GaI₂ (gallium diiodide) (space group C2/m), gallium-site silicon, 1 of 8 replaced / rVV10 / lattice constant a 11.19 Å / lattice constant b 8.334 Å / lattice constant c 5.299 Å / mean distance from the doped site to its 4 nearest neighbours 2.491 Å / change in volume per atom 0.083 %
MnFePt₃Ni₃ (space group P-4m2), manganese-site titanium, 1 of 4 replaced / DFT-PBEsol / lattice constant a 3.699 Å / lattice constant c 7.450 Å / mean distance from the doped site to its 12 nearest neighbours 2.669 Å / change in volume per atom 0.352 %
CaNi₃Cu₂ (space group P6/mmm) / DFT-r2SCAN / lattice constant a 4.907 Å / lattice constant c 3.952 Å
C14 Be₂W (space group P6₃/mmc), tungsten-site tantalum, 1 of 12 replaced / DFT-r2SCAN / lattice constant a 4.455 Å / lattice constant c 7.319 Å / mean distance from the doped site to its 16 nearest neighbours 2.659 Å / change in volume per atom 0.873 %
Ru₃Pt₄NiAl₄ (space group Cm), platinum-site gold (next to 3 Al and 5 Ru), 1 of 12 replaced / DFT-r2SCAN / lattice constant a 6.785 Å / lattice constant b 3.912 Å / lattice constant c 15.34 Å / mean distance from the doped site to its 8 nearest neighbours 2.691 Å / change in volume per atom 0.532 %
chalcopyrite BeGeAs₂ / DFT-HSE06 / lattice constant a 5.395 Å / lattice constant c 10.84 Å / density 4.874 g/cm³ / mean distance to the nearest neighbour 2.298 Å / shortest distance between two atoms 2.253 Å
Ca₂Pd₆Sb₃ (space group P31m) / DFT-r2SCAN / lattice constant a 7.677 Å / lattice constant c 4.521 Å
RuCo₂NiAl₄ (space group P4/mmm) / DFT-r2SCAN / lattice constant a 5.741 Å / lattice constant c 2.905 Å
WNi4 (space group I4/m) / DFT-r2SCAN / lattice constant a 5.685 Å / lattice constant c 3.514 Å / density 12.24 g/cm³ / mean distance to the nearest neighbour 2.509 Å / mean distance from W to its 12 nearest neighbours 2.526 Å [expt.: a = 5.73 Å (tI10)]
ScMnF₅ (space group C2/c), manganese-site indium, 1 of 4 replaced / DFT-HSE06 / lattice constant a 8.980 Å / lattice constant b 6.643 Å / lattice constant c 7.848 Å / mean distance from the doped site to its 4 nearest neighbours 2.195 Å / change in volume per atom 3.981 %
Mn₃Fe₄ (space group C2/m) / DFT-PBEsol / lattice constant a 16.12 Å / lattice constant b 3.914 Å / lattice constant c 2.386 Å / density 8.617 g/cm³ / mean distance to the nearest neighbour 2.386 Å / β of the conventional cell 96.26 °
BaZrO₃ (barium zirconate) (space group I4/mcm), zirconium-site lithium, 1 of 6 replaced / DFT-PBEsol / lattice constant a 5.883 Å / lattice constant c 8.372 Å / mean distance from the doped site to its 6 nearest neighbours 2.116 Å / change in volume per atom -0.580 %